Calculated properties

At the level of a mean-field microkinetic model on rev-vdW-DF2 (worse than guessing on published processes), the Mo(allyl)Cp(CO)2/O₃/H₂ thermal ALD process for Mo on Mo(111) (doses: 10 Pa for 2 s then 100 Pa for 10 s then 100 Pa for 10 s, with 5 s purges) (remark: this model missed its lab check; the precursor already loosens a ligand as it lands; the model has no sink for the precursor's carbon, so any that stays limits growth; saturation is unsure, as dense layers rebuild the surface; rests on which adsorbates are assumed to crowd each other; the precursor may go on decomposing, so the real window may end far lower; the film may be impure; by-products leave only because the model's crowding weakens their binding) shows a lowest temperature of the ALD window (scanned from 50 to 400 °C) of 300 °C.
At the level of a mean-field microkinetic model on r2SCAN+rVV10//rev-vdW-DF2 (worse than guessing on published processes), the thermal ALD cycle WCl₆ / purge / B₂H₆ / purge for W on W(110) (doses: 10 Pa for 2 s then 100 Pa for 10 s, with 5 s purges) (remark: this model missed its lab check) shows a lowest temperature of the ALD window (scanned from 50 to 400 °C) of 300 °C and a highest temperature of the ALD window (scanned from 50 to 400 °C) of 400 °C.
According to a mean-field microkinetic model on optB88-vdW//rev-vdW-DF2 (worse than guessing on published processes), thermal atomic layer deposition of iridium on the Ir(211) surface from Ir(EtCp)(cod) followed by O₂ and then H₂ (doses: 10 Pa for 2 s then 100 Pa for 10 s then 100 Pa for 10 s, with 5 s purges, cod: 1,5-cyclooctadiene) (remark: this model missed its lab check; every site acts as a step edge in the model; the precursor already loosens a ligand as it lands; the model has no sink for the precursor's carbon, so any that stays limits growth; near this end, the outcome rests on a by-product's vapour pressure, which is very unsure; near this end, the cycles swing, perhaps falsely, and their mean is taken) has a lowest temperature of the ALD window (scanned from 50 to 400 °C) of 350 °C.
According to a mean-field microkinetic model on rev-vdW-DF2 (worse than guessing on published processes), thermal ALD of Ni on Ni(111) from Ni(dmap)2, then O2, then H2 (doses: 10 Pa for 2 s then 100 Pa for 10 s then 100 Pa for 10 s, with 5 s purges, dmap: 1-dimethylamino-2-propoxide) (remark: this model missed its lab check; may miss an oxide, with no Hubbard U; the model has no sink for the precursor's carbon, so any that stays limits growth; the precursor may go on decomposing, so the real window may end far lower; the film may be impure) has a lowest temperature of the ALD window (scanned from 50 to 400 °C) of 100 °C.